Calculated properties

formula	symmetry	case	functional	remark	result
α-cristobalite SiO₂(101) slab bearing 4.9 single silanols (≡Si-OH) per square nanometer of surface	-	band of the bend of OH bonded to Hf and Si (mixed with the Si-O stretch of OH bonded to Si; bend of OH bonded to Si; the higher in wavenumber of 2 such; 2 modes per cell) at the reacting site before the step Hf-O-H* + SiH(NMe2)3 → Hf-O-SiH(NMe2)2* + HNMe2 (earlier: HfCl4 binds at O-H and loses Cl as HCl, then H2O replaces the grafted group's Cl with OH, releasing HCl (three times)), computational cell 1.6 nm² in area	DFT (PBEsol)	not checked against measurements; rough, from few k-points	absolute IR intensity A per cell (E ∥ surface, both directions summed) 430 km/mol
amorphous Ga-Zn-O with Ga:Zn = 1:1	-	Ga atom (bonded to 4 O; 3.19 Å from the defect) at an O vacancy (charge +2; the missing O was bonded to 2 Ga and 1 Zn; nearest metals Ga at 2.0 Å, Ga at 2.1 Å, Zn at 2.1 Å, Ga at 2.2 Å and Ga at 3.2 Å)	DFT (r2SCAN)	not checked against measurements; a learned potential made the glass; includes a lasting rearrangement of the glass; without the cell's charged background, about 0.2 eV higher per unit of positive charge; with the core hole its sign may differ	Ga 1s BE shift (initial state only) vs. mean Ga BE of the defect-free film 0.24 eV; initial-state chemical shift of the Ga 1s XPS binding energy from the same atom's defect-free value 0.17 eV
HfZrO4	Pc	Al on Hf's site next to N on O's site, polar orthorhombic phase, Hf and Zr in alternate (001) planes, charge -1, spin 1/2, on the O site with 2 Hf and 1 Zr at a mean 2.11 Å, about C1 symmetry, nucleus: O with 1 Al at 1.99 Å, 1 Hf at 2.01 Å and 1 Zr at 2.14 Å, 2.64 Å from the atom with the most spin	DD-PBE0 on HSE06 geometries	this charge is never the stable one; the sign means little, as η is near 1	¹⁷O NQCC -1.56 MHz
Pd	No. 225	substitutional In on the Pd site at the 1/2⟨110⟩ edge dislocation, Burgers vector b = 1/2⟨110⟩, ξ = ⟨112⟩, glide on (111), linear defect density of 1 per 9.5 Å	DFT (PBEsol)	the same calculation in r2SCAN missed its lab check in other metals	dislocation binding energy Eb (Eb > 0 means attraction) 0.19 eV
isolated Pt adatom on H-passivated Si(111) with one H per top-layer Si atom	-	-	r2SCAN+rVV10	this method missed its lab check on barriers; it lies within the top layers, so is no ordinary adatom; the saddle lies beneath the surface	minimum activation energy for surface diffusion by hopping 0.475 eV
bare alpha-Al₂O₃ (0001)	-	S atom (in F3S; bonded to 3 F, and to O of the surface) of reacted SF4 (split into F3S (on O) and F (on Al)), areal coverage of 0.73 per square nanometer	PBEsol ΔSCF on r2SCAN+rVV10 geometries	not checked against measurements; other products may be lower; less sure, as electrons probably drifted into a level that the hole pulls down	S 2p3/2 chemical shift referenced to the sulfur atom bonded to 4 F in the free SF₄ molecule -2.51 eV
monoclinic HfO₂	No. 14	complex of a Sc substitutional on Hf and an O vacancy, global-minimum configuration found for each charge state	hybrid DFT (HSE06)	not checked against measurements	lowest eigenvalue of the elastic dipole tensor in charge state -1, with the Fermi level at the VBM (positive for lattice expansion) -4.0 eV; intermediate principal component of the defect elastic dipole in charge state -1, Fermi energy at the valence-band maximum, positive for a defect that expands the host -2.3 eV; highest elastic dipole principal value for the defect with charge -1, Fermi level at the top of the valence band (expansion positive) 2.6 eV
amorphous Ga-Zn-O with Ga:Zn = 1:2	-	O atom (bonded to 3 Ga; 3.36 Å from the defect) at an O vacancy (charge +2; the missing O was bonded to 1 Ga and 3 Zn; nearest metals Zn at 2.5 Å, Zn at 2.7 Å, Zn at 2.8 Å, Zn at 2.9 Å and Ga at 3.0 Å)	DFT (r2SCAN)	such values missed their lab check; a learned potential made the glass; includes a lasting rearrangement of the glass	¹⁷O QCC (C_Q) 6.11 MHz; asymmetry parameter η of the electric field gradient tensor 0.29